HSE06-D3(BJ)//r²SCAN+rVV10 predicts that the reaction N-H* + Mo(NtBu)2(NMe2)2 → N-Mo(NtBu)2(NMe2)* + HNMe2 (Mo(NtBu)2(NMe2)2 = bis(tert-butylimido)bis(dimethylamido)molybdenum) on AlN(0001), with NH2 on three in four of the top Al atoms and NH3 on the rest (1.00 nm² cell) (remark: r2SCAN+rVV10 missed its lab check on barriers; a lower path may exist; the polar slab has an unscreened field) has a ΔE‡ relative to the separated reactants of 0.28 eV.
DFT (PBEsol) gives the band of the Si-H stretch of SiH bonded to three Si (one mode per cell) at the reacting site after the step Si-H* + HfCp(NMe2)3 → Si-Hf(C5H5)(NMe2)2* + HNMe2 on Si(100)-(2×1)-H phase with all dimers doubly occupied as H–Si–Si–H (in-plane cell area of 1.2 nm²) (remark: the product may have lower forms) a mean bond length ⟨r⟩ of the stretching bonds of 1.510 angstrom.